Calculated properties

Compound  Symmetry  Functional  V(300 K) [Å³ per atom]  Theoretical density at a temperature of 300 K [g/cm^3]  Static bulk modulus [GPa]  Bulk modulus K at T = 0 K [GPa]  Bulk modulus K at T = 300 K [GPa]  C$_p$(300 K) [J/(mol K)]
Ag$_2$GaAlO$_4$  P-3m1, no. 164  DFT (r2SCAN)  11.62  6.72  164  159  157  155.2